Simulation summary

formula & space group & system & theory & remark & result \\
\hline
beta-Ga$_2$Se$_3$ & - & gallium-site phosphorus (site 2 of 2), 1-in-12 replacement & r²SCAN & - & cell parameter a 6.818 angstrom; unit cell dimension b 11.78 angstrom; lattice parameter c 6.653 angstrom; mean distance between the dopant and its 4 nearest neighbours 2.509 angstrom; per-atom volume change ΔV/V$_0$ 1.856 % \\
Ti10ZnSb5 & C2 & - & r²SCAN & doubtful: the average over energy may be far from the value at the Fermi level itself, and can even change the other way & DOS near E$_F$ (about ±0.4 eV) 0.838 states/eV per atom \\
Ti4InN & P21/m & Cd substituting for In, 1 in 4 & PET-OMat-S (machine-learned potential) & - & substitution energy 0.5 eV \\
antiperovskite Ba$_3$SnO & - & oxygen-site hydrogen, 1-in-8 replacement & GGA-PBEsol & doubtful & total spin moment m$_s$ of the cell 0.432 μB; largest local spin magnetic moment μ$_{spin}$ 0.006 μB \\
Ta$_3$CSe$_3$ & - & 2D sheet & r²SCAN+D3(BJ) & - & work function φ 4.8 eV \\
InO & I4/mmm & - & GGA-PBEsol & - & Voigt–Reuss–Hill shear modulus 23.33 GPa; Hill-averaged Young's modulus 64.55 GPa; C11 110.8 GPa; C12 104.7 GPa; C13 57.14 GPa; C33 169.0 GPa \\
Pt$_3$Ni$_5$GeSi$_3$ & Pm & neutral platinum vacancy (10-fold site), vs. pure elements, 24 atoms/cell & r²SCAN & doubtful: a label or description may not fit the structure that was computed & formation energy 1.3 eV \\
Sc2NiPtCu2Sn2 & P-4m2 & - & r²SCAN & doubtful: the cell and its end members may not have kept one structure & mixing energy relative to ScPtCuSn and ScNiCuSn in the F$\bar{4}$3m structure 1.620 meV/atom \\